Computed values

At the r2SCAN on HSE06 geometries level, boron on the gallium site next to magnesium on the gallium site in wurtzite GaN (P63mc) (charge 0, spin 1/2, about C1 symmetry, nucleus: N with 4 Ga at 1.94 to 1.96 Å, 2.97 Å from the atom with the most spin) shows a quadrupolar coupling constant C_Q for nitrogen-14 of 0.20 MHz and a local spin population from Voronoi analysis of 0.050 electrons. According to r2SCAN on HSE06 geometries, carbon on the nitrogen site next to oxygen on the nitrogen site in c-BN (charge +1, spin 1/2, about C1 symmetry, nucleus: N with 4 B at 1.54 to 1.59 Å, 2.6 Å from the atom with the most spin) has a quadrupolar coupling constant C_Q for nitrogen-14 of 0.46 MHz and a local spin population from Voronoi analysis of 0.051 electrons. At the r2SCAN on HSE06 geometries level, nitrogen on the oxygen site next to yttrium on the zirconium site in monoclinic ZrO2 (P21/c) (charge +3, spin 1/2, on the O site with 3 Zr at a mean 2.09 Å, about C1 symmetry, nucleus: N with 2 O at 1.34 to 1.36 Å and 2 Zr at 2.42 to 2.62 Å, part of the defect and with the most spin) shows a quadrupolar coupling constant C_Q for nitrogen-14 of 4.96 MHz and a local spin population from Voronoi analysis of 0.628 electrons. According to r2SCAN on HSE06 geometries, Li on Al's site next to interstitial H in wurtzite AlN (P63mc) (charge 0, spin 1/2, about Cs symmetry, nucleus: N with 3 Al at 1.82 to 1.85 Å and 1 Li at 1.89 Å, 3.41 Å from the atom with the most spin, mean of 2 alike) has a quadrupolar coupling constant C_Q for nitrogen-14 of -0.55 MHz and a local spin population from Voronoi analysis of 0.042 electrons.